## SiF2 adsorbed on bare Mo(110), coverage 0.89 per nm², intact
vdW-DF2 results
remark: the same calculation in r2SCAN+rVV10 missed its lab check
adsorbate binding energy E_b (more negative = stronger binding): -1.68 eV